HSE06 run on α-quartz SiO2 [No. 154], B dopant on a Si site neighboring a Ga dopant on a Si site, charge -1, spin 1/2, about C1 symmetry, nucleus: O with 1 B at 1.53 Å and 1 Ga at 1.91 Å, with the most spin finished: a_iso(¹⁷O) = -53.5 MHz, axial component of the ¹⁷O hyperfine tensor, (A∥ − A_iso)/2 = -131 MHz, C_Q(¹⁷O) = -13.2 MHz, EFG asymmetry parameter η = 0.69, atomic spin population (Voronoi partitioning) = 0.865 electrons, spin-up minus spin-down s occupation in the atom's PAW sphere = 0.013 electrons